a-Ta₂O₅ (4.7 OH/nm²), tetrakis(dimethylamido)hafnium adsorbed on a full inhibitor layer of acetic acid (bound by AcOH + OH* → C2H3O2* + H2O; 3.9 per nm²), less one molecule per cell,, simulation cell cross-section 1.27 nm²
functional: transition-state theory on optB88-vdW//r2SCAN+rVV10
remark: not checked against measurements; one patch of a glass that a learned potential made; the slab has a lower form; with estimated vibrations
Arrhenius activation energy of molecular desorption at 250 °C: 1.44 eV
decadic logarithm of the molecular desorption rate constant in s⁻¹ at 150 °C: 6.6
decadic logarithm of the molecular desorption rate constant in s⁻¹ at 250 °C: 9.8
decadic logarithm of the molecular desorption rate constant in s⁻¹ at 350 °C: 12.1

clean molybdenum (110) surface, bis(tert-butylimido)bis(dimethylamido)molybdenum adsorbed on a full inhibitor layer of trimethoxy(propyl)silane (bound by Si(nPr)(OMe)3 → SiC5H13O2* + CH2O* + ½ H2; 2.0 per nm²), less one molecule per cell,, simulation cell cross-section 1.54 nm²
functional: transition-state theory on optB88-vdW//r2SCAN+rVV10
remark: not checked against measurements; it binds more strongly between the inhibitors; rates may be too high at low temperature; with estimated vibrations
Arrhenius activation energy of molecular desorption at 250 °C: 1.33 eV
decadic logarithm of the molecular desorption rate constant in s⁻¹ at 150 °C: 3.8
decadic logarithm of the molecular desorption rate constant in s⁻¹ at 250 °C: 6.9
decadic logarithm of the molecular desorption rate constant in s⁻¹ at 350 °C: 8.9

hydroxylated monoclinic ZrO2(-111), with 4.5 bridging OH per nm², trichloro(cyclopentadienyl)hafnium adsorbed, 1.33 nm² cell
functional: transition-state theory on optB88-vdW//r2SCAN+rVV10
remark: not checked against measurements; includes a rearrangement of the surface
Arrhenius activation energy of molecular desorption at 250 °C: 2.60 eV
decadic logarithm of the molecular desorption rate constant in s⁻¹ at 150 °C: -12.0
decadic logarithm of the molecular desorption rate constant in s⁻¹ at 250 °C: -6.0
decadic logarithm of the molecular desorption rate constant in s⁻¹ at 350 °C: -2.0
decadic logarithm of the molecular desorption rate constant in s⁻¹ at 450 °C: 0.8

clean tungsten (110) surface, MoCl5 adsorbed on a full inhibitor layer of dichlorodimethylsilane (bound by SiMe2Cl2 → SiC2H6* + 2 Cl*; 2.0 per nm²), simulation cell cross-section 1.48 nm²
functional: transition-state theory on optB88-vdW//r2SCAN+rVV10
remark: not checked against measurements; the inhibitors move aside, over an unknown barrier; with estimated vibrations
Arrhenius activation energy of molecular desorption at 400 °C: 2.27 eV
decadic logarithm of the molecular desorption rate constant in s⁻¹ at 250 °C: -3.2
decadic logarithm of the molecular desorption rate constant in s⁻¹ at 400 °C: 1.7
decadic logarithm of the molecular desorption rate constant in s⁻¹ at 550 °C: 4.8